When KHfO3 in C2/m is calculated with DFT (r2SCAN) (remark: doubtful), the mean electron effective mass is 2.25 m_e.

When Zr4AuIn3 in No. 123 is calculated with DFT-PBEsol, the computed band gap is 0.00 eV.

We ran DFT (r2SCAN) on a (11-20)-oriented surface of AgCl (silver chloride) in No. 160 (4.2 Å thick) and found that its ionization energy is 6.34 eV. Experimentally, AgCl (Fm-3m) has an ionisation energy of 6 eV (photoemission threshold).

When Al2PSb in No. 122 is calculated with hybrid DFT (HSE06), the volume is 24.5 Å³/atom.

When a (100)-oriented surface of LaYBi in No. 129 (9.2 Å thick) is calculated with hybrid DFT (HSE06) (remark: doubtful: it includes the strain energy of another functional's geometry), the surface energy is 0.94 J/m2.

We ran rVV10 on Tl2ReBr6 in No. 12 (remark: not the ground state) and found that its volume is 30.8 Å³/atom.

We ran HISS+SOC on a (100)-oriented surface of IrPt in No. 129 (8.2 Å thick) (remark: doubtful: it includes the strain energy of another functional's geometry) and found that its surface energy is 2.78 J/m2.

When the (100) surface of BaAu2BiSb in P4/nmm (4.9 Å film) is calculated with DFT (r2SCAN), the density of states within about 0.2 eV of the Fermi level is 0.248 states/eV per atom.

When La4Ag3Sn in No. 139 is calculated with hybrid DFT (HSE06), the density of states within about 0.2 eV of the Fermi level is 0.833 states/eV per atom.

We ran DFT (r2SCAN) on the (110) surface of Fe4Pt5 in I4/mmm (5.7 Å film) and found that its computed band gap is 0.00 eV.

When a (110)-oriented surface of Rb5Cl4I in No. 139 (10.1 Å thick) is calculated with SG4, the ionization energy is 5.40 eV.

When a neutral P antisite on the Mn site (P(Mn)) in BaMnP2O7 in No. 2 (supercell size: 44 atoms) is calculated with hybrid DFT (HSE06), the mean outward shift of the defect site's first shell of neighbours is 0.144 Å and the largest shift of a host atom is 0.657 Å.

We ran DFT (r2SCAN) on a (001)-oriented surface of NiSbTe in No. 198 (12.5 Å thick) and found that its work function is 4.64 eV.

When a neutral Ti antisite on the Te site (Ti(Te)) in Ti4BTe2 in No. 87 (supercell size: 28 atoms) is calculated with DFT (r2SCAN) (remark: doubtful: the average over energy may be far from the value at the Fermi level itself, and can even change the other way), the density of states within about 0.4 eV of the Fermi level is 0.835 states/eV per atom.

When a N-for-C substitution (N(C)) (next to 5 Al) in Al4Zr2C5 in No. 166 (1-in-15 replacement) is calculated with DFT (r2SCAN), the lattice constant a is 3.328 Å, the lattice constant c is 40.98 Å, the mean distance from the doped site to its 5 nearest neighbours is 2.056 Å and the change in volume per atom is -0.932 %.

We ran DFT (r2SCAN) on a Cl-for-C substitution (Cl(C)) in Ti2W4CN5 in No. 156 (1-in-4 replacement) (remark: doubtful: the cell may not be fully relaxed) and found that its density of states within about 0.4 eV of the Fermi level is 0.338 states/eV per atom.

When a free-standing 2D crystal of MoTlOCl4 in No. 5 (1-layer) is calculated with MS-PBEl, the net magnetic moment is 0.14 μB/atom.

We ran DFT (r2SCAN) on a Pb-for-Mg substitution (Pb(Mg)) (13-fold site) in Mg6PtGa2 in No. 157 (1-in-36 replacement) and found that its density of states within about 0.4 eV of the Fermi level is 0.340 states/eV per atom.

When Au9Sn in No. 12 is calculated with hybrid DFT (HSE06), the density of states within about 0.2 eV of the Fermi level is 0.244 states/eV per atom.

We ran DFT-PBEsol on MnCoGa in No. 107 and found that its net magnetic moment is 1.40 μB/atom.

When a Sn-for-Al substitution (Sn(Al)) in Cu2AlBS4 in No. 82 (1-in-4 replacement) is calculated with DFT (r2SCAN), the lattice constant a is 5.148 Å, the lattice constant c is 10.04 Å, the mean distance from the doped site to its 4 nearest neighbours is 2.547 Å and the change in volume per atom is 2.967 %.

When MnSn4Se5 in No. 79 is calculated with DFT (r2SCAN), the density is 5.793 g/cm³, the mean distance to the nearest neighbour is 2.763 Å, the lattice constant a is 9.370 Å, the lattice constant c is 6.038 Å and the mean distance from Se to its 6 nearest neighbours is 2.992 Å.

We ran DFT (LDA) on a (11-20)-oriented surface of InAl3N4 in No. 160 (4.8 Å thick) and found that its ionization energy is 5.28 eV.

We ran DFT (LDA) on a Zn-for-Al substitution (Zn(Al)) (site 4 of 5) in Ca2AgAl7 in No. 21 (1-in-21 replacement) (remark: doubtful: it includes the strain energy of another functional's geometry) and found that its substitution energy is -0.30 eV.

We ran MACE-MPA-0 (machine-learned potential) on CsKO in No. 12 and found that its shear modulus (Hill average) is 3.33 GPa, its Young's modulus (Hill average) is 8.88 GPa, its Poisson's ratio (Hill average) is 0.331, its longitudinal speed of sound in a polycrystal is 2.160 km/s, its transverse speed of sound in a polycrystal is 1.086 km/s and its elastic Debye temperature is 109.0 K.

When a (101)-oriented surface of V8Pt in No. 139 (5.7 Å thick) is calculated with MEAM (force field), the surface energy is 2.65 J/m2.

When Nb2WS6 in No. 12 is calculated with GFN1-xTB (tight binding), the computed band gap is 0.00 eV.

When a neutral Mg-site vacancy (V(Mg)) (next to 2 Ba, 9 Mg and 1 Zn) in BaMg11Zn in No. 2 (26-atom cell, μi = μi(pure element)) is calculated with DFT (r2SCAN), the formation energy is 0.97 eV.

When a neutral Ag vacancy (site 1 of 5) in Ag12Zn3Ga in P4/mmm (32-atom cell) is calculated with DFT-PBEsol, the density of states within about 0.4 eV of the Fermi level is 0.275 states/eV per atom.

We ran DFT (r2SCAN) on Pt substituting for Pd in Sr6PdNi in P-31c (1 in 4) and found that its substitution energy is -0.92 eV.

When ZrIrCo4 in No. 216 is calculated with OFR2, the density of states within about 0.4 eV of the Fermi level is 1.200 states/eV per atom, the spin polarisation near the Fermi level is -60.52 % and the largest spin moment on one atom is 1.545 μB.

When NaMg7C12 in C2/m (close pair) is calculated with PET-OMat-S (machine-learned potential), the interaction energy of the pair (negative for attraction) is 0.399 eV.